Compound & Case & Functional & Remark & ¹⁷O quadrupole coupling C_Q (eQV_zz/h) [MHz] \\
\hline
melt-quenched amorphous InGaZnO4 (quench rate 3 K/ps) & O atom (bonded to 2 In, 1 Ga and 1 Zn; 2.89 Å from the defect) at interstitial H (charge -1; as H on metal; nearest metals Zn at 1.5 Å, Ga at 2.5 Å, Ga at 2.7 Å, In at 2.9 Å and Ga at 3.0 Å) & LAK on r²SCAN geometries & such values missed their lab check; a learned potential made the glass; usually not the lowest form at this charge; includes a lasting rearrangement of the glass & 2.61 \\